DFT results

tetragonal Mg2Cd3HgTe6 (P-4m2), neutral V_Te (site 2 of 3), 24-atom supercell, referenced to the pure elements
functional: rev-vdW-DF2
remark: doubtful: it includes the strain energy of another functional's geometry
formation energy E_f: 2.29 eV

In3Al4AsSb6 (R3m), neutral Cu interstitial, 42-atom cell, from the pure elements
functional: HSE06
remark: doubtful: it includes the strain energy of another functional's geometry
formation energy E_f: 1.69 eV

tetragonal Pt5AlSn (P4/mmm), neutral Pt_Sn, 28-atom supercell, referenced to the pure elements
functional: HSE06
remark: doubtful: it includes the strain energy of another functional's geometry
formation energy E_f: 2.37 eV

tetragonal RhPd8 (I4/mmm), neutral V_Pd (next to 11 Pd and 1 Rh), 27-atom supercell, Rh-rich conditions
functional: r2SCAN
formation energy E_f: 1.38 eV

CaPdO3 (Cmcm), neutral Ca vacancy, 30-atom cell, from the pure elements
functional: PBEsol
formation energy E_f: 7.91 eV

YRhAu2 (I4/mmm), neutral Rh interstitial, 36-atom cell, from the pure elements
functional: N12
remark: doubtful: it includes the strain energy of another functional's geometry
formation energy E_f: 3.31 eV

orthorhombic TaNb2W4Mo (Pmmm), neutral Mo_Ta, 32-atom supercell, referenced to the pure elements
functional: r2SCAN
formation energy E_f: -0.05 eV

monoclinic PbCd5S2Se4 (Cm), neutral V_Cd (site 5 of 5), 36-atom supercell, referenced to the pure elements
functional: HSE06
remark: doubtful: it includes the strain energy of another functional's geometry
formation energy E_f: 3.09 eV

monoclinic In5Ga3P6As2 (Pm), neutral V_P (site 5 of 6), 32-atom supercell, referenced to the pure elements
functional: r2SCAN+D3(BJ)
remark: doubtful
formation energy E_f: 2.68 eV

Sr2PtNi3Sb4 (P-4m2), neutral Pt-on-Sb antisite (site 2 of 3), 30-atom cell, from the pure elements
functional: MACE-MPA-0 (machine-learned potential)
formation energy E_f: 0.32 eV

cubic WGa4 (Im-3m), neutral Ga_i, 25-atom supercell, W-rich conditions
functional: r2SCAN
formation energy E_f: 0.92 eV

tetragonal Mg7ZnO8 (P4/mmm), neutral V_Mg (site 4 of 4), 32-atom supercell, referenced to the pure elements
functional: SevenNet-0+D3(BJ) (machine-learned potential)
formation energy E_f: 8.07 eV

triclinic AgCu3In (P-1), neutral In_Cu (site 4 of 4), 30-atom supercell, referenced to the pure elements
functional: r2SCAN
formation energy E_f: 0.32 eV

trigonal Mg2Ge (P31m), neutral V_Ge (site 2 of 2), 27-atom supercell, Ge-rich conditions
functional: HSE06
remark: doubtful: it includes the strain energy of another functional's geometry
formation energy E_f: 1.63 eV

tetragonal Mn2Pt9Pd (P4/mmm), neutral V_Pt (site 1 of 4), 48-atom supercell, referenced to the pure elements
functional: PBEsol
formation energy E_f: 1.70 eV

tetragonal SrCd2Ge2 (I4/mmm), neutral Cd_Ge, 25-atom supercell, referenced to the pure elements
functional: r2SCAN
formation energy E_f: -0.21 eV

Hf4NbC4 (I4/m), neutral C vacancy, 36-atom cell, from the pure elements
functional: MACE-MPA-0 (machine-learned potential)
formation energy E_f: 2.06 eV

rhombohedral BaPtPd2Ga4 (R-3m), neutral N_i, 32-atom supercell, referenced to the pure elements
functional: r2SCAN+SOC
remark: doubtful: it includes the strain energy of another functional's geometry
formation energy E_f: 0.94 eV

monoclinic CaB2S4 (Cc), neutral V_S (site 2 of 4), 42-atom supercell, referenced to the pure elements
functional: MACE-MPA-0 (machine-learned potential)
formation energy E_f: 3.08 eV

cubic NbFeCo4 (F-43m), neutral V_Co, 24-atom supercell, referenced to the pure elements
functional: OFR2
remark: doubtful: it includes the strain energy of another functional's geometry
formation energy E_f: 1.26 eV

BaSi2 (P4332), neutral Ag interstitial, 48-atom cell, Ba-rich
functional: r2SCAN+SOC
remark: doubtful: it includes the strain energy of another functional's geometry
formation energy E_f: 2.49 eV

rhombohedral CsPbF3 (R3c), neutral V_Pb, 30-atom supercell, referenced to the pure elements
functional: SevenNet-0 (machine-learned potential)
remark: doubtful
formation energy E_f: 3.63 eV

trigonal HfPt4Se10 (P-3m1), neutral V_Pt (site 1 of 2), 45-atom supercell, referenced to the pure elements
functional: r2SCAN+D3(BJ)-ATM
remark: doubtful: it includes the strain energy of another functional's geometry
formation energy E_f: 3.56 eV

monoclinic Hf3PtSe8 (C2/m), neutral V_Hf (site 1 of 2), 36-atom supercell, referenced to the pure elements
functional: HSE06+D3(BJ)
remark: doubtful: it includes the strain energy of another functional's geometry
formation energy E_f: 7.45 eV

Hf2Pt9Ga (P4/mmm), neutral Ga-on-Pt antisite (site 2 of 4), 24-atom cell, from the pure elements
functional: PET-OMat-S (machine-learned potential)
formation energy E_f: 0.99 eV

Pd4Cu5 (Immm), neutral Pd vacancy, 27-atom cell, Cu-rich
functional: PBEsol
formation energy E_f: 1.42 eV

cubic Mn3AuN (Pm-3m), neutral V_N, 35-atom supercell, referenced to the pure elements
functional: r2SCAN
remark: not the ground state
formation energy E_f: 2.56 eV

monoclinic W3MoS7Se (Pm), neutral W_S (site 5 of 7), 24-atom supercell, referenced to the pure elements
functional: mBEEF
remark: doubtful: it includes the strain energy of another functional's geometry
formation energy E_f: 6.59 eV

monoclinic Al6AsSb5 (Cm), neutral V_Al (site 1 of 6), 48-atom supercell, referenced to the pure elements
functional: TPSS
remark: doubtful: it includes the strain energy of another functional's geometry
formation energy E_f: 2.30 eV

cubic SrAu4Sb (F-43m), neutral Sb_Au, 24-atom supercell, referenced to the pure elements
functional: LAK
remark: doubtful: it includes the strain energy of another functional's geometry
formation energy E_f: 1.13 eV

hexagonal YScCSe (P63mc), neutral Y_i, 32-atom supercell, referenced to the pure elements
functional: HSE06
remark: doubtful: it includes the strain energy of another functional's geometry
formation energy E_f: 5.59 eV

Sn3Ge3Se2Te4 (P1), neutral H interstitial, 24-atom cell, from the pure elements
functional: rVV10
formation energy E_f: 1.16 eV